Calculated properties

| crystal | symmetry | system | theory | electron work function [eV] |
|---|---|---|---|---|
| Au-Cu compound AuCu2 | I4/mmm | (110) surface plane, 10.8 Å thick film | r²SCAN | 4.9 |
| Ti3GeC | Cmcm | (110) surface plane, 9.1 Å thick film | DFT-LDA | 3.3 |
| Ba-In compound BaIn | Cmcm | (010) surface plane, 18.7 Å thick film | GGA-PBEsol | 2.2 |
| Ru-Ir compound Ru3Ir | Imm2 | (100) surface plane, 4.1 Å thick film | GGA-PBEsol | 4.7 |